crystal  system  method  remark  result
O_i defect in amorphous In-Ga-Zn oxide, cation ratio In:Ga:Zn = 1:2:1  at a site where it rests at charge 0 as a peroxide ion, with O bonded to Zn at 2.04 Å, Zn at 2.04 Å, Zn at 2.05 Å, and O bonded to Ga at 2.01 Å, In at 2.20 Å, Fermi level at the conduction band minimum, against ½O2  DFT-r2SCAN  a learned potential made the glass; not checked against measurements, and a related check on crystals missed; one site in one model; includes a lasting rearrangement of the glass  formation energy in charge state -2 -1.26 eV
an O vacancy near the interface of Hf0.5Zr0.5O2/SiO2 on Si(001)  0.1 Å into the amorphous SiO2 from interface 3, the second interface of SiO2 with Hf0.5Zr0.5O2, at a site bonded to 2 Hf + 1 Zr, Fermi level at the VBM of Si, against O2 molecules  DFT-r2SCAN  one site in one model; not checked against measurements  defect formation energy in charge state +1 6.02 eV; defect formation energy in charge state 0 6.16 eV